Cd3Zn4S6Se in R3m by PET-MAD-S 1.6 (machine-learned potential) -> C44 19.50 GPa, Poisson's ratio (Hill) 0.340, longitudinal acoustic velocity (polycrystalline average) 4.533 km/s, transverse elastic wave velocity in the polycrystal 2.230 km/s, Debye temperature from elastic constants 264.4 K
F6VZn in P312, trigonal by MACE-MPA-0 (machine-learned potential) -> C44 25.64 GPa, Poisson's ratio (Hill) 0.298, longitudinal acoustic velocity (polycrystalline average) 4.688 km/s, transverse elastic wave velocity in the polycrystal 2.513 km/s, Debye temperature from elastic constants 357.3 K
RuCu2Al3 in P-3m1 by PET-MAD-S 1.6 (machine-learned potential) -> C44 56.85 GPa, Poisson's ratio (Hill) 0.290, longitudinal acoustic velocity (polycrystalline average) 5.990 km/s, transverse elastic wave velocity in the polycrystal 3.255 km/s, Debye temperature from elastic constants 460.3 K
Fr2TlInBr6 in Fm-3m by PBEsol -> C44 3.00 GPa, Poisson's ratio (Hill) 0.348, longitudinal acoustic velocity (polycrystalline average) 2.234 km/s, transverse elastic wave velocity in the polycrystal 1.077 km/s, Debye temperature from elastic constants 107.2 K
AuTi2Zn in I4/mmm, tetragonal by PET-OMat-S (machine-learned potential) -> C44 73.90 GPa, Poisson's ratio (Hill) 0.364, longitudinal acoustic velocity (polycrystalline average) 4.143 km/s, transverse elastic wave velocity in the polycrystal 1.914 km/s, Debye temperature from elastic constants 252.6 K
BInNP in P3m1, trigonal by PET-OMAD-S (machine-learned potential) -> C44 41.79 GPa, Poisson's ratio (Hill) 0.287, longitudinal acoustic velocity (polycrystalline average) 6.511 km/s, transverse elastic wave velocity in the polycrystal 3.558 km/s, Debye temperature from elastic constants 493.2 K
Al2Ga2N5Sc in R3m, rhombohedral by SevenNet-l3i5 (machine-learned potential) -> C44 36.80 GPa, Poisson's ratio (Hill) 0.329, longitudinal acoustic velocity (polycrystalline average) 7.798 km/s, transverse elastic wave velocity in the polycrystal 3.935 km/s, Debye temperature from elastic constants 575.2 K
SrBaSi in P42/mmc by SevenNet-0 (machine-learned potential) -> C44 2.62 GPa, Poisson's ratio (Hill) 0.379, longitudinal acoustic velocity (polycrystalline average) 3.058 km/s, transverse elastic wave velocity in the polycrystal 1.348 km/s, Debye temperature from elastic constants 132.5 K